First-principles data

formula	space group	theory	remark	result	experiment
wurtzite InN	P63mc	HSE	the highest of several in any direction	longitudinal-optical (LO) phonon frequency at the Brillouin zone center 611 cm-1	zone-centre LO phonon = 596 cm⁻¹ (wurtzite, 300 K, E1)
berthierite (FeS4Sb2)	-	RPBE	-	calculated direct band gap 0.30 eV	-
tetragonal SeTl	-	SCAN	-	formation energy -0.29 eV per atom	formation enthalpy = -61.3 kJ/mol (298 K)
gahnite (Al2O4Zn)	-	HSE	-	C33 305 GPa; C44 151 GPa; C66 151 GPa	C44 = 139 GPa (spinel, single crystal, 298 K, Brillouin scattering)